Q: What does PBE give for AgAl₃ (112̄0) in P6̄m2 (thickness t = 13.0 Å)?
A: The work function φ is 4.2 eV.

Q: What does PBE give for a thin (112̄0)-oriented layer of BaO₂Sr (~8 Å thick ({110} of the parent cubic lattice), outermost Ba replaced by Pb)?
A: The ionisation energy is 4.0 eV.

Q: What does PBE give for Sb at the Si position (Sb_Si) (9-fold site) in Pt₂Si in P31m (site fraction 1/9)?
A: The density of states within about 0.4 eV of the Fermi energy is 0.153 states/eV per atom.

Q: What does PW91 give for O₄TiZr (110) in C2/m (thickness t = 7.3 Å)?
A: The EA is 3.8 eV.

Q: What does rev-vdW-DF2 give for BaGeMn (100) in P4/nmm (thickness t = 9.9 Å) (remark: doubtful: this method may have relaxed the cell to another structure than the given one)?
A: The work function φ is 2.8 eV.

Q: What does PBEsol give for SiTi (100) in Cmmm (thickness t = 7.2 Å)?
A: The average nearest-neighbor distance is 2.621 Å, the slab thickness between the outermost nuclei is 5.482 Å and the minimum nearest-neighbour distance is 2.590 Å.

Q: What does PBE give for CaCu₄O₆Zn in Pmm2?
A: The theoretical density is 5.431 g/cm^3, the average nearest-neighbor distance is 1.957 Å, the unit-cell parameter a is 4.020 Å, the b-axis lattice constant is 10.09 Å, the c lattice constant is 3.434 Å and the average distance d_avg from Ca to the 6 nearest atoms is 2.411 Å.

Q: What does PBE give for BaHfO₆SrZr in Pmmm (remark: doubtful: the cell and its end members may not have kept one structure)?
A: The mixing enthalpy with respect to P4/mmm Ba₂HfZrO₆ and P4/mmm Sr₂HfZrO₆ is 1.252 meV per atom.